formula  case  theory  remark  result
H-passivated Si(100)-2×1 with each dimer atom bonded to one H  reaction Si-H* + Ru(chd)(CO)3 → Si-Ru(CO)3(chd·H)* (Ru(chd)(CO)3 = tricarbonyl(1,3-cyclohexadiene)ruthenium), in-plane cell area 1.18 nm²  optB88-vdW//r2SCAN+rVV10  r2SCAN+rVV10 missed its lab check on barriers; the saddle may be that of another motion  reaction barrier from the adsorbed state 1.13 eV; TS energy relative to separated reactants 0.49 eV
non-crystalline SiO2 with 4.1 surface OH groups per square nanometer  reaction C2F3O2* + H* → CF3COOH at a full inhibitor layer of CF3COOH (bound by CF3COOH + OH* → C2O2F3* + H2O; 3.4 per nm²), in-plane cell area 1.45 nm²  optB88-vdW//r2SCAN+rVV10  r2SCAN+rVV10 missed its lab check on layers' densities and losses; a lower path may exist; one patch of a glass that a learned potential made; the products lie above the transition state; the slab has a lower form  Ea 0.54 eV
fluorinated (-111) facet of m-HfO2 carrying 18.3 F per square nanometre  ligand transfer F* + HCl → Cl* + HF, which hands Cl to a top Hf atom (originally bonded to 5 F and 3 O), 1.31 nm² slab cell  ωB97M-V//r2SCAN+rVV10  r2SCAN+rVV10 missed its lab check on barriers; no saddle was found; the ligand ends on another atom; the starting site has a lower form; the surface is metastable, as it has a lower form  energy barrier from the adsorbed state 0.77 eV
bare TiSi2(001) in the C54 phase  reaction [C6H5N]H* + Hf(NMe2)4 → [C6H5N]Hf(NMe2)3* + HNMe2 (Hf(NMe2)4 = tetrakis(dimethylamido)hafnium) at a full inhibitor layer of aniline (bound by aniline → C6H6N* + H*; 4.5 per nm²), less one molecule per cell,, in-plane cell area 1.57 nm²  optB88-vdW//r2SCAN+rVV10  not checked against measurements; the slab has a lower form  reaction barrier from the adsorbed state 1.90 eV
otherwise bare Si(001)-(2×1)  reaction SiH2* → SiH* + H* (decomposition of an adsorbed fragment; the group's H moves to a surface Si atom that is bonded to its site) bridging neighbouring atoms of two dimers in one row (Si and Ge), in-plane supercell area 2.36 nm²  RPBE//r2SCAN+rVV10  r2SCAN+rVV10 missed its lab check on barriers; a state with two lone dangling bonds may have a lower, spin-polarized form  Ea 0.74 eV; energy barrier of the reverse step 0.76 eV
clean copper (100) surface  reaction Hf(NEtMe)4 → C12H31HfN4* + H* (by C-H scission; Hf(NEtMe)4 = tetrakis(ethylmethylamido)hafnium), in-plane cell area 1.01 nm²  RPBE//r2SCAN+rVV10  r2SCAN+rVV10 missed its lab check on barriers; crowded by its periodic images  reaction barrier from the adsorbed state 1.14 eV; TS energy relative to separated reactants 2.81 eV
otherwise uncovered (10-10) surface of AlN  reaction H* + H* → H2(g) (recombinative desorption) at two bonded surface atoms (Al-H and N-H), in-plane supercell area 1.23 nm²  rev-vdW-DF2//r2SCAN+rVV10  r2SCAN+rVV10 missed its lab check on barriers  Ea 1.80 eV; reverse activation energy from the adsorbed products 0.45 eV
pristine Ge(100) with tilted dimers in a p(2×2) arrangement  reaction SiCl4 → SiCl3* + Cl*, in-plane cell area 1.28 nm²  HSE06-D3(BJ)//r2SCAN+rVV10  r2SCAN+rVV10 missed its lab check on barriers; a lower path may exist  reaction barrier from the adsorbed state 0.48 eV; TS energy relative to separated reactants -0.15 eV
clean molybdenum (110) surface  reaction Mo(NMe2)4 → C8H23MoN4* + H* (by C-H scission; Mo(NMe2)4 = tetrakis(dimethylamido)molybdenum) at a full inhibitor layer of butanethiol (bound by BuSH → C4H9S* + ½ H2; 5.9 per nm²), less one molecule per cell,, in-plane cell area 1.54 nm²  rev-vdW-DF2//r2SCAN+rVV10  not checked against measurements; a higher saddle may lie on the way; an unconfirmed saddle; its electronic state is in doubt  reaction barrier from the adsorbed state 3.65 eV
H-covered InN(0001)  reaction GaCH3(g) + H* → GaH(CH3)* (insertion in a surface bond) at a surface In atom, H on three top atoms in four, 1.30 nm² cell  r2SCAN+rVV10  not checked against measurements  energy barrier measured from the adsorbed state 0.96 eV; transition state energy with respect to the isolated reactants -1.64 eV; energy barrier of the reverse step 0.45 eV
amorphous Si3N4 with 4.3 NH2 and 4.3 NH per nm²  reaction [C11H19O2]* + RuO4 → [C11H19O2]O2RuO2* at a full inhibitor layer of 2,2,6,6-tetramethyl-3,5-heptanedione (enol) (bound by Hthd + NH2* → C11H19O2* + NH3; 1.7 per nm²), 1.16 nm² cell  rev-vdW-DF2//r2SCAN+rVV10  not checked against measurements; its edge-sharing tetrahedra may be unusually reactive; its electronic state is in doubt; one patch of a glass that a learned potential made; the slab has a lower form  reaction barrier from the adsorbed state 1.15 eV
a-WO3 surface (4.1 OH nm⁻²) representing the native oxide of tungsten  reaction Ru(PhEt)(Et-chd) → C16H21Ru* + H* (by C-H scission; Ru(PhEt)(Et-chd) = (1-ethyl-1,4-cyclohexadiene)(ethylbenzene)ruthenium), in-plane cell area 1.46 nm²  r2SCAN+rVV10  this method missed its lab check on barriers; a lower path may exist; an electron probably moves on adsorption; crowded by its periodic images; may be too low, as electrons probably enter the slab's coarsely sampled conduction band; one patch of a glass that a learned potential made; the adsorbed molecule is an ion; the path was followed in a higher electronic state  reaction barrier from the adsorbed state 1.42 eV
W(110) with 5.3 Cl/nm² on the terrace  etch step *WO2Cl + *Cl → WO2Cl2(g) (the W is an adatom, and takes Cl from the terrace), 1.13 nm² slab cell  RPBE//r2SCAN+rVV10  not checked against measurements; a higher saddle may lie on the way  Ea 1.12 eV; reverse activation energy from the adsorbed products 0.14 eV; overall energy barrier, desorption included (largest energy rise from any state to any later state) 2.11 eV
Si(001)-(2×1):H surface, apart from the reacting sites  reaction Cl* + H* → HCl(g) (recombinative desorption) at the two atoms of one dimer (Si-Cl and Sn-H), in-plane supercell area 2.36 nm²  HSE06-D3(BJ)//r2SCAN+rVV10 with a ωB97M-V cluster correction  r2SCAN+rVV10 missed its lab check on barriers  Ea 2.20 eV; reverse activation energy from the adsorbed products 0.15 eV; overall activation energy, largest rise from any state to a later one, with desorption included 2.42 eV
GaN(10-10) passivated with a single OH on every outermost Ga and a single H on every outermost N  etch step *Ga + *OH + HF(g) + H2O(g) → *Ga-F + H2O(g) + H2O(g) (HF turning OH into H2O, with H2O as the proton's relay), A_cell = 0.99 nm²  HSE06-D3(BJ)//r2SCAN+rVV10  not checked against measurements  activation energy Ea with respect to the adsorbed reactant state 0.35 eV; barrier height relative to the separated reactants -0.89 eV; reverse activation energy relative to the adsorbed products 0.27 eV; overall activation energy (maximum energy rise from any state to any later state, desorption included) 1.04 eV
Si(001)-(2×1):H surface, apart from the reacting sites  reaction B2H6(g) → BH3* + BH3(g) (dissociative adsorption; one BH3 stays on the Ga atom) at the two atoms of one dimer (bare Si and bare Ga), in-plane supercell area 2.36 nm²  HSE06-D3(BJ)//r2SCAN+rVV10 with a CCSD(T) cluster correction  r2SCAN+rVV10 missed its lab check on barriers; the products lie above the transition state; the saddle covers only part of the step  energy barrier measured from the adsorbed state 0.57 eV; transition state energy with respect to the isolated reactants 0.19 eV; overall activation energy, largest rise from any state to a later one, with desorption included 0.76 eV